Calculated properties

[r2SCAN molecular dynamics] S-modified Mo(110) (1.2 S nm⁻² added to the bare surface), recoil ejection of Mo from the surface, kick along the outward normal to the Mo atom, which has 10 Mo-Mo and 1 Mo-S bonds to the surface and lies 1.66 Å below the highest atom, 0.84 nm² cell at 0 K, one trajectory after a recoil of 7.748 eV: net upward shift of the molybdenum atom 146.1 fs into the trajectory = 3.55 Å, net upward shift of the molybdenum atom 192.81 fs into the trajectory = 4.04 Å, net upward shift of the molybdenum atom 252.26 fs into the trajectory = 4.52 Å